DFT results

Task: estimate the GGA-PBEsol result for La2SO6 (C2/c).
Answer: formation enthalpy -2.9 eV/atom

Task: estimate the PBE+D4 result for Bi5SbTe5Se (P3m1).
Answer: formation enthalpy -0.2 eV/atom

Q: What does PET-OMat-S (machine-learned potential) give for Zr4Co7Si6 (Im-3m)?
A: The formation enthalpy is -0.8 eV/atom.

Q: What does r²SCAN give for MoSiC2 (P6_3mc)?
A: The formation enthalpy is 0.2 eV/atom.

Task: estimate the GGA-PBE result for Ru3Pt (Imm2) (remark: doubtful: it includes the strain energy of another functional's geometry).
Answer: formation enthalpy 0.1 eV/atom

Task: estimate the PET-OMat-S (machine-learned potential) result for Pb2CGe (R3m).
Answer: formation enthalpy 0.4 eV/atom

Q: What does GGA-PBE give for Y4TiNi3O12 (P-1)?
A: The formation enthalpy is -2.5 eV/atom.

Q: What does PET-OMAD-S (machine-learned potential) give for Ta2WSi6 (C222)?
A: The formation enthalpy is -0.5 eV/atom.

Q: What does rev-vdW-DF2 give for a sheet of Mo2S3Te (Cm) (1 layer) (remark: doubtful: it includes the strain energy of another functional's geometry)?
A: The formation enthalpy is -0.7 eV/atom.

Task: estimate the AM05 result for Zn6Se2STe3 (P31m).
Answer: formation enthalpy -0.4 eV/atom

Task: estimate the MACE-MPA-0 (machine-learned potential) result for Al5PAs4 (R3m).
Answer: formation enthalpy -0.5 eV/atom

Q: What does PET-MAD-S 1.6 (machine-learned potential) give for Ti3V2Si3 (P6_3/mcm)?
A: The formation enthalpy is -0.8 eV/atom.

Q: What does PET-OMAD-S (machine-learned potential) give for ordered Sn0.25Si0.25Ge0.5 (R3m)?
A: The formation enthalpy is 0.1 eV/atom.

Task: estimate the MACE-MPA-0 (machine-learned potential) result for Ge2SnSiO8 (P1).
Answer: formation enthalpy -2.0 eV/atom

Task: estimate the r²SCAN result for AuAg9Bi2 (Cmmm).
Answer: formation enthalpy 0.1 eV/atom

Task: estimate the GGA-PBE result for ordered Sn0.5Si0.5O2 (I4_1md).
Answer: formation enthalpy -2.0 eV/atom